First-principles data

Ba2Cu2O5 (space group Pna21), holes | r2SCAN + SOC (remark: The undoped crystal's own electrons and holes change the coefficient by 10 μV/K or more up to 10¹⁹ per cm³ at 900 K, and the second set's often at heavier doping and lower temperature too. Those values, of which some even have their sign reversed, hang on the gap, and on giving electrons and holes the same relaxation time. r2SCAN usually makes a gap too narrow. HSE06 gives these bands a gap of 2.54 eV; The holes are so heavy that they may hop rather than move in bands, which the calculation assumes) | 300 K Seebeck coefficient when doped to 1e+18 carriers per cubic centimeter: 794 μV/K | 300 K Seebeck coefficient when doped to 1e+19 carriers per cubic centimeter: 596 μV/K | 300 K Seebeck coefficient when doped to 1e+20 carriers per cubic centimeter: 397 μV/K | 300 K Seebeck coefficient when doped to 1e+21 carriers per cubic centimeter: 197 μV/K
MgSn(PO4)2 (space group C2/m), at 600 K | r2SCAN meta-GGA | wavenumber below which vibrational modes carry 50% of the heat current: 85 cm^-1 | wavenumber below which vibrational modes carry 90% of the heat current: 258 cm^-1
ordered Mg0.5Cd0.5Te (space group R3m) | r2SCAN+rVV10 and r2SCAN (remark: signs depend on the cell's orientation) | piezoelectric stress coefficient e15: 0.06 C m⁻² | piezoelectric stress coefficient e22: 0.10 C m⁻² | piezoelectric stress coefficient e31: 0.07 C m⁻² | piezoelectric stress coefficient e33: -0.16 C m⁻²
Rb2GeS3 (space group C2/m), at 300 K | r2SCAN+rVV10 | third-order force as a percentage of the second-order force for classical thermal displacements: 21 | percentage contribution of four-phonon processes to the scattering of heat-carrying phonons: 26 | wave-like tunneling share of κ_L in percent: 22